[r²SCAN+rVV10] Cs2Ag2BaCl6 in C2/m: me* (4° from a*) = 0.42 m_e, electron effective mass along the b axis = 0.51 m_e, conduction-band effective mass at 4° from the c axis = 0.58 m_e
[DFT-r2SCAN] monoclinic Ca3(AsO4)2 in C2/m, #12: electron effective mass along the b axis = 0.48 m_e, effective mass of electrons normal to the (100) plane = 0.51 m_e, me* along c = 0.59 m_e